Simulation summary

Task: estimate the DFT-r2SCAN result for KCuSc2S4 [Cmcm].
Answer: electron m* (∥ a) 0.43 m_0, electron effective mass along [010] 1.9 m_0 and me* along c 4.5 m_0

Task: estimate the r2SCAN+rVV10 result for C19H16BrP [P21].
Answer: electron effective mass along [010] 0.85 m_0, electron effective mass at 4° from the normal to the ab plane 3.8 m_0 and electron mass 4° off the a-axis 20 m_0

Task: estimate the r2SCAN+rVV10 result for C9H18N4O5 [P21].
Answer: electron mass in a direction 6° away from the perpendicular to the b–c plane 3.0 m_0, electron effective mass at 6° from the c axis 9.9 m_0 and electron effective mass along [010] 28 m_0

Task: estimate the r2SCAN+rVV10 result for C2H5NS [P21/c].
Answer: electron effective mass along [010] 1.0 m_0, electron effective mass at 9° from the c axis 1.3 m_0 and electron mass in a direction 9° away from the perpendicular to the b–c plane 3.3 m_0

Task: estimate the r2SCAN+rVV10 result for C11H11NO3S2 [P-1].
Answer: effective electron mass along a direction 4° from [010] 3.0 m_0, electron mass in a direction 14° away from the perpendicular to the b–c plane 12 m_0 and electron effective mass at 16° from the normal to the ab plane 34 m_0

Q: What does r2SCAN+rVV10 give for CsRbMoSe4 [P21/m]?
A: The electron effective mass along [010] is 1.1 m_0, the electron effective mass at 2° from the normal to the ab plane is 5.0 m_0 and the electron mass 2° off the a-axis is 7.5 m_0.

Q: What does r2SCAN+rVV10 give for C12H12O6P2Pb [C2/c]?
A: The electron effective mass along [010] is 4.1 m_0, the electron effective mass at 2° from the normal to the ab plane is 13 m_0 and the electron mass 2° off the a-axis is 38 m_0.

Q: What does r2SCAN+rVV10 give for C4H10CdN6OS2 [P2/c]?
A: The electron effective mass along [010] is 4.0 m_0, the electron m* at 13° relative to [101] is 4.9 m_0 and the electron m* at 12° relative to [10−1] is 25 m_0.

Q: What does DFT-r2SCAN give for Y2Ti2SiO9 [C2/m]?
A: The electron effective mass along [010] is 0.94 m_0, the electron effective mass at 4° from the normal to the ab plane is 31 m_0 and the electron mass 4° off the a-axis is 42 m_0.

Task: estimate the r2SCAN+rVV10 result for C8H7N3O [P21/c].
Answer: electron effective mass along [010] 6.0 m_0 and electron m* (∥ a) 7.1 m_0

Q: What does r2SCAN+rVV10 give for C19H30I2N5Rh [P1]?
A: The electron effective mass at 8° from the c axis is 8.5 m_0 and the electron mass in a direction 19° away from the perpendicular to the b–c plane is 27 m_0.

Task: estimate the DFT-r2SCAN result for CsCuSc2S4 [Cmcm].
Answer: electron m* (∥ a) 0.43 m_0, me* along c 3.1 m_0 and electron effective mass along [010] 5.6 m_0

Q: What does DFT-r2SCAN give for Sr6GaN5 [P63/mcm]?
A: The ab-plane effective electron mass is 0.37 m_0 and the me* along c is 0.32 m_0.

Task: estimate the r2SCAN+rVV10 result for Nb2OF8 [P2/c].
Answer: electron mass 5° off the a-axis 6.9 m_0 and electron effective mass at 5° from the normal to the ab plane 40 m_0

Q: What does r2SCAN+rVV10 give for N3S3F3 [R-3]?
A: The ab-plane effective electron mass is 9.1 m_0 and the me* along c is 1.5 m_0.

Task: estimate the r2SCAN+rVV10 result for C12H13N5O2S [P-1].
Answer: electron m* at 17° relative to [1−10] 5.6 m_0, electron m* at 14° relative to [110] 15 m_0 and electron effective mass at 5° from the c axis 33 m_0

Task: estimate the r2SCAN+U result for MnV2O6 [P-31m].
Answer: ab-plane effective electron mass 3.3 m_0 and me* along c 25 m_0

Q: What does DFT-r2SCAN give for Ba4InIrO8 [Cmmm]?
A: The electron m* (∥ a) is 11 m_0, the me* along c is 14 m_0 and the electron effective mass along [010] is 14 m_0.

Q: What does DFT-r2SCAN give for RbRuO4 [I41/a]?
A: The ab-plane effective electron mass is 4.5 m_0.

Task: estimate the DFT-r2SCAN result for LiPbPO4 [Pna21].
Answer: me* along c 0.49 m_0 and electron m* (∥ a) 0.74 m_0

Q: What does DFT-r2SCAN give for Mn2SnS4 [Cmmm]?
A: The electron effective mass along [010] is 0.38 m_0, the me* along c is 0.48 m_0 and the electron m* (∥ a) is 0.60 m_0.

Task: estimate the DFT-r2SCAN result for Cs2BrClF8 [Immm].
Answer: me* along c 9.5 m_0, electron effective mass along [010] 23 m_0 and electron m* (∥ a) 29 m_0

Task: estimate the DFT-r2SCAN result for LiCa4F10 [C2/m].
Answer: electron m* (∥ a) 6.2 m_0 and electron effective mass along [010] 7.7 m_0

Q: What does DFT-r2SCAN give for Rb2BaNpO5 [Immm]?
A: The electron m* (∥ a) is 1.9 m_0 and the electron effective mass along [010] is 4.6 m_0.

Task: estimate the DFT-r2SCAN result for CsNa2BN2 [I4/mmm].
Answer: ab-plane effective electron mass 0.37 m_0 and me* along c 0.87 m_0

Q: What does r2SCAN+rVV10 give for C19H17NO3 [P-1]?
A: The electron m* at 10° relative to [1−11] is 17 m_0.

Task: estimate the r2SCAN+rVV10 result for SrYBr5 [P21/m].
Answer: electron effective mass along [010] 6.3 m_0, electron mass 3° off the a-axis 7.2 m_0 and electron effective mass at 3° from the normal to the ab plane 44 m_0

Q: What does r2SCAN+rVV10 give for P2Se [Pm]?
A: The electron effective mass along [010] is 0.46 m_0, the electron m* at 4° relative to [101] is 0.51 m_0 and the electron mass 24° off the a-axis is 1.6 m_0.

Task: estimate the r2SCAN+U result for KV2O4(SeO3) [Pnma].
Answer: electron effective mass along [010] 4.1 m_0, me* along c 7.2 m_0 and electron m* (∥ a) 15 m_0

Q: What does DFT-r2SCAN give for NpTa2N5 [Cmcm]?
A: The me* along c is 2.6 m_0, the electron effective mass along [010] is 3.8 m_0 and the electron m* (∥ a) is 5.5 m_0.

Task: estimate the r2SCAN+U result for AlCrWO6 [P-31c].
Answer: ab-plane effective electron mass 2.4 m_0 and me* along c 1.5 m_0

Task: estimate the r2SCAN+rVV10 result for ordered Cs0.2Na0.8Br [C2/m].
Answer: electron effective mass along [010] 0.35 m_0, electron effective mass at 6° from the normal to the ab plane 0.37 m_0 and electron mass 6° off the a-axis 0.39 m_0